compound; system; theory; remark; Cl 2p3/2 binding energy shift relative to Cl bonded to Si in gas-phase SiH₂Cl₂ (work function of the adsorbate-free surface added) [eV]
bare Co(0001) slab; "Cl atom (bonded to 3 Co of the surface; one of 2 alike) of the adsorbed product of the step SiH2Cl* → SiH2* + Cl* (earlier: SiH2Cl2 dissociates at its bond to Cl), coverage 1.19 per nm²"; PBEsol ΔSCF on r²SCAN+rVV10 geometries; "not checked against measurements; the product may have lower forms"; -2.68